Calculations on TeYb(001) surface (Fm-3m) (6.2 Å thick film) with HSE03 (remark: 4f levels left out) yield an IP of 5.33 eV.
Calculations on the (001) surface of rock-salt CsCl (Fm-3m) (13.8 Å film) with HSE06 yield an IP of 6.66 eV. Experiment gives CsCl (Pm-3m) an ionisation energy of 7.71 eV (photoelectric threshold).
With HSE06, we obtain for CdP4(010) surface (P21/c) (5.1 Å thick film) (remark: doubtful: the cells may differ in a second way, such as a distortion that only some of them made, so their differences needn't come from the stated change) an IP of 5.39 eV.
With PBEsol, we obtain for a two-dimensional structure of PbS2Se2Sn3 (remark: doubtful) an IP of 4.45 eV.
Calculations on a (10-10)-oriented film of CdTe (thickness: approx. 12 Å) with PBEsol yield an IP of 5.28 eV.
With PBE, we obtain for ordered Sn0.2Ge0.8Se0.4Te0.6(010) surface (Cm) (4.1 Å thick film) an IP of 4.57 eV.
Calculations on AlBiInSb(11-20) surface (R3m) (6.9 Å thick film) with HSE06 yield an IP of 4.84 eV.
Calculations on a two-dimensional structure of 2H-Te2W (1L) with r2SCAN+rVV10 yield an IP of 4.86 eV.
Calculations on PbSeSnTe(11-20) surface (R3m) (8.8 Å thick film) with r2SCAN yield an IP of 4.68 eV.
With PBEsol, we obtain for the (11-20) surface of CdHgSSe (R3m) (4.2 Å film) an IP of 5.62 eV.
Calculations on the (110) surface of Sc4InN5 (I4/mmm) (6.8 Å film) with r2SCAN yield an IP of 3.94 eV.
Calculations on a two-dimensional structure of BN with PBE+D4 yield an IP of 5.92 eV.